an extra H atom in amorphous TaC, in one cell, at the highest saddle of the easiest endless path, with nearby atoms C 1.41, Ta 1.94, Ta 1.95, Ta 2.36 Å away, without zero-point energy by PBEsol on rescaled r2SCAN geometries (remark: not checked against measurements; for H in metallic glasses such barriers are mostly above the measured ones; a learned potential made the glass) -> activation energy of permeability (per atom, from H<sub>2</sub> gas) 0.86 eV, diffusion activation energy 1.36 eV